Crystal	Symmetry	Case	experiment	Theory	Remark	Mean electron effective mass [m_e]
Mg2CaSe3	P-3m1, #164	-	-	HSE06 hybrid DFT	-	0.36
α-cristobalite GeO2	P41212, #92	-	-	GLLB-SC	-	0.51
BiK2SbS2Te2	Pm, #6	1 + 1 superlattice	-	r2SCAN meta-GGA	-	0.21
chalcopyrite MgSiAs2	-	-	-	PBEsol+D3(BJ)	-	0.34
TiS2	I-42d, #122	-	TiS2 (C6 (CdI2 type), P-3m1): electron mass 1.5 m_e (9e+20 carriers per cm³, 298 K, n-type, slightly Ti-rich)	WC	-	1.27
CuLiSrO2	Imma, #74	1 + 1 superlattice	-	HSE06 hybrid DFT	doubtful: two programs disagree under PBEsol	0.91
AgLi3H4S4	P2, #3	-	-	HSE06 hybrid DFT	-	0.44
wurtzite-derived Zn2SbN3	-	-	-	HSE06 hybrid DFT	-	0.14
LaCmBr6	P-6	-	-	DFT (PBEsol)	doubtful	7.53
LaRbS2	R-3m, #166	-	-	r2SCAN meta-GGA	-	0.67
ordered CuAl0.5Ga0.5O2	P-6m2, #187	2 + 2 superlattice	-	WC	-	0.62
PNBrCl	Cm, #8	1 + 1 superlattice	-	HSE06+D3	-	2.62
delafossite AgScO2	R-3m	-	-	HSE06 hybrid DFT	-	0.60
BiHgSrNa	F-43m, #216	-	-	r2SCAN meta-GGA	-	0.20
CuYMgAs2	P3m1, #156	-	-	r2SCAN meta-GGA	-	0.50
AlSiP	P3m1	-	-	HSE06 hybrid DFT	-	0.33
CdZn5S6	R3	-	-	GLLB-SC	-	0.20
BiSbTe2Se2	C2/m, #12	2 + 2 superlattice	-	WC	doubtful: the gap is so narrow that the bands may be inverted	0.18
Cd2Ag2ScLaP4	P3m1, #156	2 + 2 superlattice	-	BEEF-vdW	doubtful	0.65
Mn2WCrO8	Amm2, #38	1 + 1 superlattice	-	r2SCAN meta-GGA	doubtful	2.75
CuAuCs2Se2	C2/m, #12	-	-	DFT (PBEsol)	-	0.34
SnIrSe	P21/c, #14	-	-	r2SCAN meta-GGA	-	2.06
Mg2ZrTiO6	R3	1 + 1 superlattice	-	r2SCAN meta-GGA	doubtful	2.43
HgCN2	R-3m, #166	-	-	r2SCAN meta-GGA	-	0.49